Computed values

crystal  space group  theory  computed band gap [eV]  measured
Mg3CdSTe3  R3m  DFT-PBEsol  1.6  -
zinc blende indium antimonide  No. 216  PBE0  0.9  band gap = 0.17 eV (298 K, direct)
monoclinic ordered MgSe₀.₇₅Te₀.₂₅  No. 8  PBEsol0  3.5  -
monoclinic SrP  No. 12  HISS  0.0  -
monoclinic ordered Sr₀.₅Ca₀.₅I₁.₅Br₀.₅  No. 12  HLE17  4.4  -
orthorhombic WRuSiGe₃  No. 38  optB86b-vdW  0.0  -
Nb2Sn  Cmmm  optB88-vdW  0.0  -
tetragonal Sr₄Cu₂N  No. 139  DFT (r2SCAN)  0.0  -